Computed values

Task: estimate the PBEsol result for trigonal vanadium tungsten titanium carbide V3WTi2C6 (P-3m1).
Answer: K0 315 GPa

Q: What does HSEsol give for Sc3Ni2Cd (P4/mmm)?
A: The K0 is 97 GPa.

Task: estimate the HSE06 result for cubic intermetallic LaAu5 (F-43m).
Answer: K0 117 GPa

Q: What does SevenNet-0 (machine-learned potential) give for RuPt4Ni3Si4 (Pm)?
A: The K0 is 200 GPa.

Q: What does r2SCAN+rVV10 give for monoclinic CoTeBr (P2_1/m)?
A: The K0 is 35 GPa.

Q: What does vdW-DF-C09 give for SrPb3Po4 (Pm-3m)?
A: The K0 is 40 GPa.

Task: estimate the PBEsol result for TaAg3 (Fm-3m).
Answer: K0 162 GPa

Q: What does PET-OMat-S (machine-learned potential) give for Nb4Sn3 (I4/mmm)?
A: The K0 is 132 GPa.